{"formula": "gaseous trichloro(methyl)silane (SiMeCl3)", "case": "C atom (bonded to 3 H and Si), in the isolated-molecule limit", "xc": "all-electron r2SCAN ΔSCF on r2SCAN+rVV10 geometries", "C 1s XPS peak shift in binding energy, referenced to C with 4 bonded H neighbours in CH4 vapour [eV]": 0.06}
{"formula": "tetragonal rutile SnO2", "case": "Cu_i defect, charge state +2, 1 unpaired electron, free-carrier scattering neglected, defect concentration 1 × 10²⁰ cm⁻³, T = 300 K, RTA", "xc": "r2SCAN + T-matrix and Boltzmann transport", "remark": "this method missed its lab check on dopants that give free carriers; the defect's scattering is probably a little low; leaves out scattering by the defect's spin or reorientation", "frequency below which phonons contribute 50% of κ_L [THz]": 2.4, "phonon MFP Λ at κ_cum/κ_L = 50% [nm]": 74}